crystal	space group	system	functional	remark	result
cubic As4S3 (tetraarsenic trisulfide)	P2_13, cubic	-	r2SCAN+rVV10	-	shear modulus 7 GPa; Young's modulus 17 GPa
Rb5K2Ag8V5O20	C2	-	r2SCAN+rVV10	-	density 5.03 g/cm³; energy above competing phases 31 meV/atom; cohesive energy 4.61 eV/atom
tetragonal Cs3Nb8O12	I4mm, tetragonal	-	PBEsol	-	bulk modulus 92 GPa
triclinic Ta48CrSi15	P1, triclinic	-	r2SCAN	-	bulk modulus 213 GPa
Cu2(SeO2)(SeO4)2	P1	(10-1) surface	r2SCAN+U+rVV10	-	surface energy 0.2 J/m²
Cr18Si5O33(CH3)5(BO3)	P3	-	r2SCAN+U+rVV10	-	magnetic moment 0.0 μB per atom
monoclinic ordered SrHf0.5Zr0.5O3	P2_1/c, monoclinic	-	r2SCAN	-	density 6.52 g/cm³; energy above competing phases 0 meV/atom; cohesive energy 6.89 eV/atom
SrCu2GeS4	I-42m	-	the study of doping limits (r2SCAN, against HSE06's band edges)	-	p-type doping limit above the valence-band top -0.50 eV; n-type doping limit below the conduction-band bottom 1.40 eV
rhombohedral Li6SrPb2O6	R-3, rhombohedral	-	r2SCAN	-	volume 12 Å³ per atom
rhombohedral Nb6C3P2SI	R3m, rhombohedral	-	r2SCAN+D3	-	density 6.88 g/cm³; energy above competing phases 89 meV/atom; states at Fermi level 0.30 per eV per atom
trigonal YAg3Sc2S6	P31m, trigonal	-	HSE06	-	computed band gap 2.7 eV
rhombohedral ordered Ge0.5Si0.5	R-3m, rhombohedral	-	r2SCAN	-	formation energy 0.0 eV per atom
trigonal LiCuMgSe2	P3m1, trigonal	-	r2SCAN	-	bulk modulus 63 GPa
rhombohedral K13Sc24S40	R-3m, rhombohedral	-	r2SCAN+rVV10	-	density 2.77 g/cm³; energy above competing phases 32 meV/atom; cohesive energy 5.15 eV/atom; states at Fermi level 0.22 per eV per atom
triclinic Cu13O12(O2)	P-1, triclinic	-	r2SCAN+U+rVV10	-	shear modulus 45 GPa; Young's modulus 120 GPa
Cs2MgI2Cl2	I4/mmm	-	r2SCAN	-	volume 37 Å³ per atom
tetragonal NaGdOs3Si3	P4/nmm, tetragonal	-	r2SCAN	the magnetic order is undecided	lead of parallel spins over the best other order 0.0 meV per magnetic atom
rhombohedral Rh5Pd3Sn2	R-3m, rhombohedral	-	r2SCAN	-	density 11.71 g/cm³; energy above competing phases 56 meV/atom; cohesive energy 4.86 eV/atom; states at Fermi level 0.97 per eV per atom
monoclinic B23C18N23(110) slab	Cm, monoclinic	-	r2SCAN	-	surface energy 0.7 J/m²
Pd2AlSi	P21	-	r2SCAN	-	computed band gap 0.0 eV
hexagonal Hf3Ga2B4	P-6m2, hexagonal	-	r2SCAN	-	bulk modulus 166 GPa
orthorhombic AgTaMoS4	Cmcm, orthorhombic	-	HSE06	-	computed band gap 0.8 eV
Ba13W10O39	R-3m	-	r2SCAN	-	magnetic moment 0.0 μB per atom
hexagonal KTi12Ga3C6O6	P-62m, hexagonal	-	r2SCAN	-	mean surface energy of the equilibrium shape 0.68 J/m²; share of the equilibrium shape on its main form of face 65 %; flatness of the equilibrium shape 3.57; elongation of the equilibrium shape 1; sphericity of the equilibrium shape 0.69; formation energy of a 5 nm particle -1.556 eV per atom